Computed values

Within MACE-MPA-0 (machine-learned potential), SnSi7Ge3C5 in Cm, monoclinic is found to have a Voigt–Reuss–Hill shear modulus of 41.39 GPa, a Hill Young's modulus E_H of 110.9 GPa, a highest Γ-point phonon frequency of the simulation cell of 606.4 cm^-1, a Poisson's ratio from the Hill-averaged bulk and shear moduli of 0.340, a polycrystalline P-wave velocity of 6.409 km s⁻¹ and an aggregate shear-wave velocity V_S of 3.156 km s⁻¹.
The (11-20) surface of AgAl3 in P-6m2 (10.1 Å film) was studied in EAM (force field), where its surface formation energy equals 1.1 J/m².
A (110)-oriented surface of galena (lead sulfide) (film thickness 10.4 Å) was studied in r2SCAN, where its electron affinity χ equals 4.2 eV. Experimentally, PbS (Fm-3m) has an electron affinity of 4.6 eV (300 K).
Within optB86b-vdW, a freestanding sheet of InGaSe2 in P3m1, trigonal (4 layers thick) (remark: doubtful) is found to have an electron affinity χ of 5.2 eV.
AuCuIn in Cmcm, orthorhombic was studied in SevenNet-l3i5 (machine-learned potential), where its average volume per atom equals 18 Å^3/atom.
Within PBE, a (110) film of NiFe (about 9 Å thick ({100} on the underlying cubic axes), with Mn for the outermost Fe) (remark: doubtful) is found to have a spin polarisation near the Fermi level of -56.37 %.
A (10-10) film of CdSe (about 8 Å thick) was studied in rVV10, where its VBM depth below vacuum equals 5.8 eV.
A C_N center (next to 1 In and 5 Sc) in Sc3InAlN5 in Cm, monoclinic (1/15 substitution) was studied in r2SCAN (remark: doubtful: the moment doesn't fit the electron count, so bands are partly filled on this k-mesh), where its calculated largest energy gap near the Fermi level equals 0.989 eV and its calculated HOMO-LUMO gap equals 0.000 eV.